Compound; Space group; System; Method; Remark; Result
YHf2N3; P-3m1; +2% uniaxial strain along [0001], other dimensions held; r2SCAN; -; "mean distance to the closest neighbouring atom 2.291 angstrom; minimum first-shell distance around Hf 2.248 angstrom; distance from hafnium to the furthest atom in its first coordination sphere 2.311 angstrom"
zinc-blende GeSi; -; +3.6% shear strain between [001] and [110]; r2SCAN; -; "mean distance to the closest neighbouring atom 2.380 angstrom; minimum first-shell distance around Si 2.380 angstrom; distance from silicon to the furthest atom in its first coordination sphere 2.422 angstrom"
As3ScSe4Te2; No. 8; on the lattice of ScSb3Se4Te2; r2SCAN+D3(BJ); -; "mean distance to the closest neighbouring atom 2.551 angstrom; average As-site bond length (first coordination sphere) 2.826 angstrom"
AsIn4NP2; No. 156; on the lattice of In4NP2Sb; r2SCAN; -; "mean distance to the closest neighbouring atom 2.465 angstrom; mean distance between the arsenic site and the 4 closest atoms 2.638 angstrom"
Br4FrK3; No. 65; on the lattice of FrRb3Br4; HSE06; -; "mean distance to the closest neighbouring atom 3.491 angstrom; mean distance between the potassium site and the 6 closest atoms 3.516 angstrom"
V5Pt; Cmmm; on the lattice of Ta5Pt; PBEsol; -; "mean distance to the closest neighbouring atom 2.733 angstrom; average V-site bond length (first coordination sphere) 2.963 angstrom"
MoPt; Pmma; +2.4% shear strain between [010] and [001]; r2SCAN; -; "mean distance to the closest neighbouring atom 2.729 angstrom; minimum first-shell distance around Pt 2.729 angstrom; distance from platinum to the furthest atom in its first coordination sphere 2.858 angstrom"
AsAu2S4Sb; No. 1; -3% biaxial strain in the (010) plane, other dimensions held; r2SCAN; -; "mean distance to the closest neighbouring atom 2.296 angstrom; minimum first-shell distance around S 2.267 angstrom; distance from sulfur to the furthest atom in its first coordination sphere 2.748 angstrom"
Al3Ru2; No. 139; +2% uniaxial strain along [100], other dimensions held; r2SCAN; -; "mean distance to the closest neighbouring atom 2.558 angstrom; minimum first-shell distance around Al 2.529 angstrom; distance from aluminum to the furthest atom in its first coordination sphere 3.140 angstrom"
CsKNa2Se2; P4mm; on the lattice of CsKNa2S2; HSE06; -; "mean distance to the closest neighbouring atom 3.033 angstrom; mean distance between the selenium site and the 4 closest atoms 2.855 angstrom"
Al5Pt; No. 164; on the lattice of NiAl5; r2SCAN; -; "mean distance to the closest neighbouring atom 2.679 angstrom; mean distance between the platinum site and the 6 closest atoms 2.596 angstrom"
F6Tl2Zr; No. 164; +3% biaxial strain in the (0001) plane, other dimensions held; r2SCAN; -; "mean distance to the closest neighbouring atom 2.191 angstrom; minimum first-shell distance around F 2.023 angstrom; distance from fluorine to the furthest atom in its first coordination sphere 2.023 angstrom"
wurtzite GaAs; P63mc; +3% biaxial strain in the (11-20) plane, other dimensions held; HSE06; -; "mean distance to the closest neighbouring atom 2.494 angstrom; minimum first-shell distance around As 2.494 angstrom; distance from arsenic to the furthest atom in its first coordination sphere 2.535 angstrom"
NaCl-type indium(II) selenide; -; +0.75% biaxial strain in the (001) plane; r2SCAN; doubtful: the k-mesh, or the interpolation on it, may be too coarse; "mean distance to the closest neighbouring atom 2.910 angstrom; minimum first-shell distance around Se 2.910 angstrom; lattice strain Δd/d_0 of the (001) planes -0.726 %"
As2Os3; No. 164; +3% shear strain between [0001] and [11-20]; r2SCAN; -; "mean distance to the closest neighbouring atom 2.434 angstrom; minimum first-shell distance around As 2.393 angstrom; distance from arsenic to the furthest atom in its first coordination sphere 2.655 angstrom"
Pd2ZnAl; P4/mmm; on the lattice of Pd2AuAl; r2SCAN; -; "mean distance to the closest neighbouring atom 2.691 angstrom; mean distance between the zinc site and the 12 closest atoms 2.830 angstrom"
C3Ge2Si3; No. 156; +4.5% shear strain between [11-20] and [1-100]; r2SCAN; -; "mean distance to the closest neighbouring atom 1.977 angstrom; minimum first-shell distance around Si 1.890 angstrom"
FeLu3Sb; No. 221; -; PBEsol; doubtful; mean distance to the closest neighbouring atom 2.666 angstrom
Ni4RhTa; No. 216; +1.5% biaxial strain in the (001) plane, other dimensions held; r2SCAN; -; "mean distance to the closest neighbouring atom 2.469 angstrom; minimum first-shell distance around Rh 2.737 angstrom; distance from rhodium to the furthest atom in its first coordination sphere 2.881 angstrom"
NbZn; No. 11; on the lattice of MoZn; r2SCAN; -; "mean distance to the closest neighbouring atom 2.635 angstrom; mean distance between the niobium site and the 14 closest atoms 2.865 angstrom"
In2N6Sc3Y; No. 156; +4.5% biaxial strain in the (10-10) plane, other dimensions held; HSE06; -; "mean distance to the closest neighbouring atom 2.325 angstrom; minimum first-shell distance around Y 2.411 angstrom; distance from yttrium to the furthest atom in its first coordination sphere 2.437 angstrom"
Ni3Sn4; No. 12; +2.4% shear strain between [010] and [100]; r2SCAN; -; "mean distance to the closest neighbouring atom 2.578 angstrom; minimum first-shell distance around Sn 2.533 angstrom; distance from tin to the furthest atom in its first coordination sphere 2.945 angstrom"
Hg3Zn2S5; R3m; on the lattice of Hg3Zn2Se5; PBEsol; -; "mean distance to the closest neighbouring atom 2.524 angstrom; mean distance between the sulfur site and the 4 closest atoms 2.573 angstrom"
NaScAg2Cl6; R3; +1.5% biaxial strain in the (0001) plane, other dimensions held; r2SCAN; -; "mean distance to the closest neighbouring atom 2.571 angstrom; minimum first-shell distance around Ag 2.655 angstrom; distance from silver to the furthest atom in its first coordination sphere 2.991 angstrom"
AuCsSe2Zn; No. 67; +3.38% shear strain between [001] and [100]; r2SCAN; -; "mean distance to the closest neighbouring atom 2.715 angstrom; minimum first-shell distance around Cs 3.752 angstrom; distance from cesium to the furthest atom in its first coordination sphere 3.829 angstrom"
CdIn4P4Se; R3m; +3.6% shear strain between [1-100] and [11-20]; HSE06; -; "mean distance to the closest neighbouring atom 2.546 angstrom; minimum first-shell distance around P 2.516 angstrom; distance from phosphorus to the furthest atom in its first coordination sphere 2.577 angstrom"
Al2HfTi; No. 123; +1.5% shear strain between [001] and [110]; r2SCAN; -; "mean distance to the closest neighbouring atom 2.896 angstrom; minimum first-shell distance around Ti 2.896 angstrom; distance from titanium to the furthest atom in its first coordination sphere 2.927 angstrom"
Ge7Si4Sn; No. 1; +1.6% biaxial strain in the (001) plane, other dimensions held; r2SCAN; -; "mean distance to the closest neighbouring atom 2.438 angstrom; minimum first-shell distance around Sn 2.598 angstrom; distance from tin to the furthest atom in its first coordination sphere 2.639 angstrom"
Mo2CuNi; Pmm2; on the lattice of Mo2IrNi; r2SCAN; -; "mean distance to the closest neighbouring atom 2.621 angstrom; mean distance between the copper site and the 12 closest atoms 2.696 angstrom"
Be2Se3Zn; No. 9; +3.6% biaxial strain in the (001) plane, other dimensions held; r2SCAN; -; "mean distance to the closest neighbouring atom 2.307 angstrom; minimum first-shell distance around Be 2.274 angstrom; distance from beryllium to the furthest atom in its first coordination sphere 2.347 angstrom"
rock-salt BaO; Fm-3m; +4.5% shear strain between [001] and [110]; HSE06; -; "mean distance to the closest neighbouring atom 2.765 angstrom; minimum first-shell distance around Ba 2.765 angstrom; distance from barium to the furthest atom in its first coordination sphere 2.765 angstrom"
AgAuSn8; No. 21; +2% biaxial strain in the (100) plane, other dimensions held; r2SCAN; -; "mean distance to the closest neighbouring atom 2.919 angstrom; minimum first-shell distance around Au 2.908 angstrom; distance from gold to the furthest atom in its first coordination sphere 2.936 angstrom"